transition-state theory on r²SCAN+rVV10 run on aminated m-HfO2(001) (3.8 μ-NH2 and 3.8 μ-OH per nm²), MoCl5 adsorbed, 1.06 nm² cell (remark: not checked against measurements; the adsorbed molecule has a nearly broken bond; the slab has a lower form) finished: Arrhenius activation energy of molecular desorption (250 °C) = 1.85 eV, log10 of the prefactor of molecular desorption in s⁻¹ (250 °C) = 18.6, log10 of the rate constant of molecular desorption in s⁻¹ (150 °C) = -3.5, log10 of the rate constant of molecular desorption in s⁻¹ (250 °C) = 0.8, log10 of the rate constant of molecular desorption in s⁻¹ (350 °C) = 3.6, log10 of the rate constant of molecular desorption in s⁻¹ (450 °C) = 5.6